Simulation summary

compound & case & functional & remark & result \\
\hline
a single Ru adatom on one layer of pseudomorphic Ir on Ru(0001) & - & transition-state theory on RPBE with r2SCAN+rVV10's prefactor & not checked against measurements; functionals disagree on its spin; the added element's arrangement is assumed & hop frequency per pathway in the easiest direction at 25 °C 3e+07 s⁻¹; hop frequency per pathway in the easiest direction at 100 °C 2.9e+08 s⁻¹; hop frequency per pathway in the easiest direction at 250 °C 3.8e+09 s⁻¹; hop frequency per pathway in the easiest direction at 400 °C 1.6e+10 s⁻¹ \\
gas-phase dissociative electron attachment e⁻ + Mo(NtBu)(OH) → Mo(OH)⁻ + NtBu & - & B2GP-PLYP-D3(BJ)//ωB97X-D3(BJ) & not checked against measurements & thermodynamic energy threshold E$_{thr}$ at 0 K 4.56 eV \\
polar o-Hf$_{0.5}$Zr$_{0.5}$O$_2$ co-doped on the cation sublattice with In (6.25%) and Ta (6.25%) & unstressed, one Hf$_{14}$Zr$_{14}$In$_2$Ta$_2$O$_{64}$ SQS, uniform polarization inversion, polar → tetragonal → reversed polar & LDA & not checked against measurements & ferroelectric switching barrier 56.3 meV per formula unit; E$_{reversed}$ − E$_{initial}$ (dopants fixed in place) -1.9 meV per formula unit; P$_{sp}$ (half the switching charge along c) 56.3 μC/cm² \\
oxidative addition of H$_2$O to Rh(acac)(CO) to form RhH(acac)(OH)(CO) in the gas phase & acac: acetylacetonate & ωB97X-D3(BJ) & - & q(Rh) (Hirshfeld, product) 0.45 e \\